HfO2 (Pca21), F on O's site next to Sc on Hf's site, charge -1, spin 1/2, on the O site with 3 Hf at a mean 2.10 Å, about C1 symmetry, nucleus: Sc with 6 O at 2.11 to 2.36 Å and 1 F at 2.14 Å, part of the defect, 3.89 Å from the atom with the most spin / HSE (remark: this charge is never the stable one; the electron may be partly the host's own) / site spin magnetisation (Voronoi-cell integration) 0.007 electrons / d-orbital spin population in the atom's PAW sphere 0.006 electrons
4H-silicon carbide (P6_3mc), titanium-nitrogen pair (Ti_Si–N_i), 4H polytype, charge 0, spin 1/2, on the quasi-cubic site of Si, about Cs symmetry, nucleus: Si with 1 N at 1.67 Å and 3 C at 1.85 to 1.86 Å, 1.67 Å from the atom with the most spin / PBEsol on HSE06 geometries / site spin magnetisation (Voronoi-cell integration) 0.007 electrons
monoclinic ZrO2 (P21/c), N on O's site next to Y on Zr's site, charge +3, spin 1/2, on the O site with 3 Zr at a mean 2.09 Å, about C1 symmetry, nucleus: Y with 6 O at 2.16 to 2.35 Å, part of the defect, 3.63 Å from the atom with the most spin / DD-PBE0 on HSE06 geometries / site spin magnetisation (Voronoi-cell integration) 0.001 electrons